DFT results

Compound, Symmetry, Theory, Result, measured
AgBe3AlO5, "P-3m1, no. 164", r2SCAN, calculated density 4.75 g/cm^3; signed distance to the hull of all other phases (positive above) 23 meV/atom; cohesive energy of the solid 5.84 eV atom⁻¹, -
Bi2Ge4Se7, "Cm, no. 8", r2SCAN+D4, calculated density 6.33 g/cm^3; signed distance to the hull of all other phases (positive above) 42 meV/atom, -
Ra6Pt2TlBi, Amm2, r2SCAN+rVV10, calculated density 8.19 g/cm^3; signed distance to the hull of all other phases (positive above) 34 meV/atom; cohesive energy of the solid 3.38 eV atom⁻¹; total density of states (TDOS) at EF 0.36 per eV per atom, -
V3B4, "P-4m2, no. 115", r2SCAN, calculated density 5.52 g/cm^3; signed distance to the hull of all other phases (positive above) -12 meV/atom; cohesive energy of the solid 6.42 eV atom⁻¹; total density of states (TDOS) at EF 0.30 per eV per atom, V3B4 (Immm): density = 5.5 g/cm³ (given as specific gravity)
SrLaRu2O6, Pmn21, r2SCAN, calculated density 7.08 g/cm^3; signed distance to the hull of all other phases (positive above) 16 meV/atom; cohesive energy of the solid 5.76 eV atom⁻¹; total density of states (TDOS) at EF 0.34 per eV per atom, -
LiAl5S8, "F-43m, no. 216", r2SCAN, calculated density 2.64 g/cm^3; signed distance to the hull of all other phases (positive above) 5 meV/atom; cohesive energy of the solid 4.39 eV atom⁻¹, "Li0.5Al2.5S4 (alloy, spinel, Fd-3m): density = 2.65 g/cm³ (X-ray density)"
ZnMoO4 (zinc molybdenum oxide), "I-4, no. 82", r2SCAN, calculated density 2.50 g/cm^3; signed distance to the hull of all other phases (positive above) 43 meV/atom; cohesive energy of the solid 5.02 eV atom⁻¹, ZnMoO4 (P-1): density = 4.34 g/cm³
LiSH (lithium bisulfide), "P4/nmm, no. 129", vdW-DF-cx, calculated density 1.33 g/cm^3; signed distance to the hull of all other phases (positive above) 34 meV/atom, LiSH (P42/mmc): density = 1.38 g/cm³
V3Mo7Se18, "R-3m, no. 166", r2SCAN, calculated density 6.38 g/cm^3; signed distance to the hull of all other phases (positive above) 65 meV/atom; cohesive energy of the solid 4.29 eV atom⁻¹, -
SrPb3Se4, "Pm-3m, no. 221", r2SCAN+rVV10, calculated density 7.27 g/cm^3; signed distance to the hull of all other phases (positive above) -2 meV/atom; cohesive energy of the solid 3.86 eV atom⁻¹, -
Lu2O2Se, P63/mmc, r2SCAN+rVV10, calculated density 9.54 g/cm^3; signed distance to the hull of all other phases (positive above) -88 meV/atom; cohesive energy of the solid 6.92 eV atom⁻¹, -
CoGeTe, "P2_1/c, no. 14", r2SCAN+rVV10, calculated density 8.09 g/cm^3; signed distance to the hull of all other phases (positive above) 1 meV/atom; cohesive energy of the solid 4.01 eV atom⁻¹, -